Computed values

Cs2SiH2Cl4 (I4/mmm) / HSE06 / calculated E_gap 5.6 eV